Calculated properties

Sn₅O₆ [P2₁/c, #14], valence-band holes by r2SCAN + spin-orbit coupling => thermoelectric power at 600 K and a carrier density of 1e+18 cm⁻³ 674 μV K⁻¹, thermoelectric power at 600 K and a carrier density of 1e+19 cm⁻³ 476 μV K⁻¹, thermoelectric power at 600 K and a carrier density of 1e+20 cm⁻³ 281 μV K⁻¹, thermoelectric power at 600 K and a carrier density of 1e+21 cm⁻³ 99 μV K⁻¹
C₆H₃Li₂N₃O₇ [P2₁, #4], valence-band holes by r2SCAN + spin-orbit coupling (remark: The holes are so heavy that they may hop rather than move in bands, which the calculation assumes) => thermoelectric power at 600 K and a carrier density of 1e+18 cm⁻³ 776 μV K⁻¹, thermoelectric power at 600 K and a carrier density of 1e+19 cm⁻³ 578 μV K⁻¹, thermoelectric power at 600 K and a carrier density of 1e+20 cm⁻³ 379 μV K⁻¹, thermoelectric power at 600 K and a carrier density of 1e+21 cm⁻³ 173 μV K⁻¹